reaction SiOCH(CH2N(CH3)2)(CH3)* → dmap* + Si* on Ni-terminated δ-Ni2Si(100) (axes b < a < c), dmap: 1-dimethylamino-2-propoxide; harmonic transition-state theory on RPBE//rev-vdW-DF2 (remark: the saddle has no imaginary mode on a rigid slab); log10 k_fwd (s⁻¹) at 200 °C: -1.3; log10 k_fwd (s⁻¹) at 300 °C: 1.1; log10 k_fwd (s⁻¹) at 400 °C: 2.9
rearranged configuration of the OH-covered amorphous Al2O3 surface after exchange of 3.6 OH groups per nm² for F, removal of one surface atom as AlF3(g), 1.11 nm² cell; r2SCAN+rVV10 (remark: not checked against measurements; a rebuilt layer, which a real surface needn't reach; an upper bound; one patch of a glass that a learned potential made); energy cost of removal at the easiest site found, with any ligands abstracted from the surface: 4.68 eV
the aqueous cleavage of the Si-H bond of SiH(SiH3)2-H (a cluster model of silicon) by NH3, 3 further explicit waters, etchant at 1 mol/L, direct path with no adduct; LC-ωPBE-D3(BJ)/SMD//B3LYP-D4 (remark: this method missed its lab check; in ωB97M-V/SMD it lies below a neighboring minimum, so is no barrier from that side); G_rel of the 2nd TS (H transfer, 25 °C, reference: reactants at infinite separation): 150.3 kJ mol⁻¹
m-HfO2(-111), clean surface, reaction Hf* + MoF6(g) → [1 Mo in Hf's place, with 2 F adsorbed]* + HfF4(g) at a top Hf atom (originally bonded to 6 O), 1.31 nm² cell; r2SCAN+rVV10 (remark: not checked against measurements); ΔE_conv: -2.15 eV
cubic O3Y2, N_O center, charge +2, spin 1/2, about C1 symmetry, nucleus: O with 4 Y at 2.19 to 2.35 Å, 4.61 Å from the atom with the most spin; HSE06 hybrid DFT; ¹⁷O isotropic hyperfine coupling constant: -2.25 MHz; b(¹⁷O) in A∥ = a + 2b: -1.17 MHz; nuclear quadrupole coupling constant of ¹⁷O: -0.85 MHz; η_Q: 0.54; Voronoi atomic spin population ρ: 0.007 electrons; p-projected spin magnetization within the atom's PAW sphere: 0.006 electrons
P3Sn4 (R-3m, #166), r2SCAN structure; r2SCAN + SOC; Sharvin conductance per unit area through the (0001) plane: 0.266 ×10¹⁵ S/m²; Sharvin conductance per unit area through the (10-10) plane: 0.402 ×10¹⁵ S/m²; Sharvin conductance per unit area through the (11-20) plane: 0.415 ×10¹⁵ S/m²; Sharvin conductance per unit area through the (10-11) plane: 0.399 ×10¹⁵ S/m²
CHNH2* → CNH2* + H* on the Mo/N-terminated β-Mo2N(001) surface; harmonic transition-state theory on RPBE//rev-vdW-DF2; log10 k_fwd (s⁻¹) at 200 °C: 11.6; log10 k_fwd (s⁻¹) at 300 °C: 11.9; log10 k_fwd (s⁻¹) at 400 °C: 12.1; log10 of the reverse rate coefficient in s⁻¹ per surface site at 300 °C, for unit coverages of the reacting species: 6.3
β-phase Si3N4 (0001) facet with areal densities [Cl] = 6.0 nm⁻² and [NH] = 6.0 nm⁻², reaction Cl* + BuSH → SBu* + HCl (BuSH = butanethiol), 1.50 nm² cell, gas at 10 Pa; transition-state theory on rev-vdW-DF2//r2SCAN+rVV10 (remark: this method missed its lab check on sticking probabilities); Arrhenius activation energy for reaction from the adsorbed state (250 °C): 1.77 eV; log10 of the rate constant from the adsorbed state in s⁻¹ at 250 °C: -6.2; lg(k_rev/s⁻¹), T = 250 °C: -3.3; log10 of the reactive sticking probability at 250 °C: -20.4
amorphous indium gallium zinc oxide with an atomic ratio of In:Ga:Zn = 2:2:1, O atom (bonded to 1 In and 2 Ga; 3.83 Å from the defect) at interstitial H (charge +1; as a hydroxyl; nearest metals Ga at 2.3 Å, Ga at 2.5 Å, Zn at 2.6 Å, In at 2.7 Å and Zn at 3.2 Å); LAK on r2SCAN geometries (remark: such values missed their lab check; a learned potential made the glass); ¹⁷O NMR quadrupolar coupling parameter C_Q: 3.68 MHz
wurtzite GaN with 12.5% Sr and 12.5% Zr on the cation sublattice, stress-free, one quasi-random Ga36Sr6Zr6N48 cell; r2SCAN+rVV10 (remark: not checked against measurements); kt²: 3.0 %
HfO2:(La,F) in the polar Pca2₁ phase, 3.12% cation-site La and 1.56% anion-site F, stress-free, one quasi-random Hf31LaO63F cell; r2SCAN+rVV10; ECN(La): 6.8; average bond length l_av of La: 2.355 Å; ECN(Hf): 6.8; average bond length l_av of Hf: 2.133 Å; ECN(O): 3.4; average bond length l_av of O: 2.135 Å
amorphous InGaZnO4 with a low mass density of 5.24 g cm⁻³, O atom (bonded to 2 In and 1 Ga; 2.86 Å from the defect) at an O vacancy holding two H (charge +2; as one H on metal and a hydroxyl; the missing O was bonded to 2 Ga and 1 Zn; nearest metals Ga at 1.9 Å, Ga at 1.9 Å, Zn at 2.6 Å, In at 3.6 Å and Ga at 3.8 Å); r2SCAN meta-GGA (remark: not checked against measurements; a learned potential made the glass; without the cell's charged background, about 0.2 eV higher per unit of positive charge; with the core hole its sign may differ); O 1s BE shift (initial state only) vs. mean O BE of the defect-free film: -0.19 eV; O 1s BE shift (initial state only, same atom, defective minus pristine): -0.22 eV
the reaction CH3C(O)NCH2* + O* → CH3C(O)NCH* + OH* on Co(0001); harmonic transition-state theory on optB88-vdW//rev-vdW-DF2 (remark: the same calculation in rev-vdW-DF2 missed its lab check on barriers); log10 of the forward rate constant in site⁻¹ s⁻¹ at 200 °C and unit coverages: 1.6; log10 of the forward rate constant in site⁻¹ s⁻¹ at 300 °C and unit coverages: 3.7; log10 of the forward rate constant in site⁻¹ s⁻¹ at 400 °C and unit coverages: 5.1; log10 of the reverse rate coefficient in s⁻¹ per surface site at 300 °C, for unit coverages of the reacting species: 5.7
Si2Ti (Cmcm, #63), H_i center; PBEsol + defect scattering theory (remark: not checked against measurements); Tr(Δρ_0)/(3c) (c → 0): 3.30 μΩ cm per at.%
SiZr (Cmcm, #63), off-center substitutional Cl at the Zr site; RPBE (remark: not checked against measurements); relative formation energy of Cl (most stable site = 0) under extreme Zr-rich conditions, at which a native defect forms at no energy cost: 5.86 eV; relative formation energy of Cl (most stable site = 0) under extreme Si-rich conditions, at which a native defect forms at no energy cost: 0.00 eV; defect formation energy relative to the lowest-energy Cl site, with chemical potentials halfway between their extremes: 2.35 eV
gas-phase dissociative electron attachment e⁻ + AsEt3 → AsEt2⁻ + C2H5; ωB97M-V//ωB97X-D3(BJ) (remark: not checked against measurements); thermodynamic energy threshold E_thr at 0 K: 1.83 eV
protonolysis reaction InCl3(g) + HCOOH(g) → In(HCOO)Cl2(g) + HCl(g); ωB97M-V//ωB97X-D3(BJ); Eckart-barrier tunneling enhancement factor at the highest saddle point at 100 °C: 1; Eckart-barrier tunneling enhancement factor at the highest saddle point at 200 °C: 1; Eckart-barrier tunneling enhancement factor at the highest saddle point at 300 °C: 1; Eckart-barrier tunneling enhancement factor at the highest saddle point at 400 °C: 1
3C-CSi (F-43m, #216), Fe_Si center; G₀W₀@r2SCAN + r2SCAN relaxation energies (remark: less sure for a partly filled d or f shell; not converged with the cell's size; not checked against measurements); donor level (0/1+) above E_v: 1.02 eV
CInZr2 MAX phase, r2SCAN structure; PBEsol + Boltzmann transport with a constant relaxation time (remark: the same calculation in r2SCAN missed its lab check on Hall coefficients for a constant mean free path; the mean Hall coefficient's sign depends on the scattering that is assumed; so anisotropic that a polycrystal's value can lie far from the mean); weak-field ordinary Hall coefficient at 295 K with the magnetic field along the a axis: -1.83 ×10⁻¹⁰ m³/C; initial slope dρ_H/dB of the ordinary Hall resistivity at 295 K for B ∥ c (negative if electron-like): 2.81 ×10⁻¹⁰ m³/C; 295 K ordinary Hall coeff. (low field, avg. over directions, − for electrons, + for holes): -0.285 ×10⁻¹⁰ m³/C
gas-phase dissociation YH(NHMe)2 → YH(NHMe) + NHMe; PBE0-D3(BJ)//ωB97X-D3(BJ) (remark: not checked against measurements); bond dissociation energy at 0 K: 3.77 eV
C-doped Σ7 (0001) twist grain boundary of hcp Ru, 0.75 solute atoms per nm²; r2SCAN meta-GGA (remark: this method missed its lab check); ΔE_seg of the lowest-energy segregation site vs. the most stable bulk Ru site (negative = favourable): -1.36 eV
gaseous Ti(OH), name: hydroxotitanium; PBE0-D3(BJ)//ωB97X-D3(BJ) (remark: not checked against measurements; a ground state's spin is unsure); vertical ionization potential: 6.60 eV; vertical electron affinity (VEA): 0.60 eV; electron affinity E(optimized neutral) − E(optimized anion): 0.64 eV
gas-phase reaction e + (LiCl)2 → LiCl⁺ + LiCl + 2e (dissociative ionisation); CCSD(T)//ωB97X-D3(BJ) (remark: not checked against measurements); thermodynamic energy threshold E_thr at 0 K: 11.81 eV
amorphous indium gallium zinc oxide with an atomic ratio of In:Ga:Zn = 3:1:1, O atom (bonded to 1 In and 2 Ga; 3.53 Å from the defect) at interstitial H (charge -1; as a hydroxyl; nearest metals Zn at 2.3 Å, Zn at 2.5 Å, In at 2.5 Å, In at 2.8 Å and Ga at 3.0 Å); r2SCAN meta-GGA (remark: such values missed their lab check; a learned potential made the glass; metals trap two of the electrons, and in HSE06 such forms are almost never as stable as charge +1; includes a lasting rearrangement of the glass); ¹⁷O NMR quadrupolar coupling parameter C_Q: 6.01 MHz; asymmetry parameter η of the electric field gradient tensor: 0.61